Calculated properties

formula & symmetry & system & functional & remark & net spin moment of the cell [μB] & largest spin moment on one atom [μB] \\
\hline
ordered Sn$_{1.5}$Ge$_{1.5}$N$_4$ & No. 6 & neutral Ge monovacancy ($\mathrm{V_{Ge}}$) (site 2 of 3), 28-atom host supercell & DFT (PBEsol) & - & 4 & 0.729 \\
ordered GaAl$_{0.5}$In$_{0.5}$O$_3$ & No. 146 & Ga-site Ti ($\mathrm{Ti_{Ga}}$) (site 1 of 2), 1 in every 8 substituted & DFT (PBE) & doubtful: the moment doesn't fit the electron count, so bands are partly filled on this k-mesh & 0.507 & 0.477 \\
ordered Hf$_{0.25}$Ti$_{0.25}$Zr$_{0.5}$SiO$_4$ & No. 5 & neutral Si monovacancy ($\mathrm{V_{Si}}$) (site 1 of 3), 24-atom host supercell & PW91 & - & 4 & 0.675 \\
HfZrS4 & P-3m1 & neutral Hf interstitial, 36-atom cell & PBE+D3(BJ) & doubtful & 0.377 & 0.029 \\
Zn5SSe2Te2 & Cm & neutral Zn vacancy (next to 4 Te), 30-atom cell & DFT (PBEsol) & doubtful & 0.221 & 0.029 \\
orthorhombic perovskite KNbO$_3$ & - & neutral K monovacancy ($\mathrm{V_{K}}$), 30-atom host supercell & DFT (PBEsol) & doubtful & 0.328 & 0.031 \\
tetragonal gamma-AlLiO$_2$ & - & Al-site Co ($\mathrm{Co_{Al}}$), 1 in every 8 substituted & r2SCAN meta-GGA & - & 4 & 2.802 \\
cubic K2SiF6 & Fm-3m & neutral F vacancy, 36-atom cell & PBE+D3 & - & 1 & 0.754 \\
Ga2S2Te & I41md & neutral Ga vacancy, 30-atom cell & BLYP & doubtful: the moment doesn't fit the electron count, so bands are partly filled on this k-mesh & 0.736 & 0.265 \\
SiGe5N8 & Pm & neutral N vacancy (site 4 of 8), 28-atom cell & DFT (PBE) & doubtful: the moment doesn't fit the electron count, so bands are partly filled on this k-mesh & 0.555 & 0.085 \\
ordered Hf$_{0.75}$Ti$_{0.25}$S$_2$ & No. 10 & neutral S monovacancy ($\mathrm{V_{S}}$) (site 1 of 3), 24-atom host supercell & rev-vdW-DF2 & - & 0.009 & 0.002 \\
rhombohedral BiFeO$_3$ & - & neutral Bi antisite on the Fe site ($\mathrm{Bi_{Fe}}$), 30-atom host supercell & DFT (PBEsol) & doubtful: the moment doesn't fit the electron count, so bands are partly filled on this k-mesh & 2.331 & 3.601 \\